r2SCAN run on Ru in place of Si at the coincidence heterointerface of tetragonal WSi₂(110) and Si-terminated zinc-blende (3C) SiC(111), one solute atom per 0.71 nm², matched at 4:9 surface cells, rotated by 0.2°, SiC strained by -1.7% and -2.5% (remark: not checked against measurements; an idealized interface, with no sites tried inside the SiC) finished: free-surface segregation energy from a substitutional site in bulk WSi2 (negative if bound) (solute on the WSi2 fracture surface) = -3.51 eV